DFT results

CoPd5Si2Ge (Amm2)
functional: MS2
mean density of states in a window of roughly ±0.2 eV centred on EF: 0.434 states/eV per atom

TaSiC2 (P63mc), -2.25% uniaxial strain along [1-100]
functional: DFT (r2SCAN)
mean density of states in a window of roughly ±0.2 eV centred on EF: 0.347 states/eV per atom

CsCl-type AlRu, +1% biaxial strain in the (001) plane
functional: revPBE
mean density of states in a window of roughly ±0.2 eV centred on EF: 0.800 states/eV per atom
Fermi velocity averaged over the Fermi surface: 5.497 10⁵ m/s

CdCu (Pm-3m)
functional: DFT (PBEsol)
mean density of states in a window of roughly ±0.2 eV centred on EF: 0.257 states/eV per atom
Fermi velocity averaged over the Fermi surface: 13.99 10⁵ m/s